Simulation summary

Within DFT-r2SCAN, an As dangling bond (backed by two Ga) with added SH near the interface of Al2O3 on As-terminated GaAs(001) (top interface Al2O3/GaAs(001) with As termination, no. 1, 0.7 Å on the GaAs side) (remark: one site in one model; one charge is only metastable; a lower structure may be missing; the passivant doesn't stay bonded at the defect; the defect moves or rebonds away from this site; the same calculation in HSE06 missed its lab check) is found to have an ε(+1/0) − E_VBM, GaAs of -0.80 eV.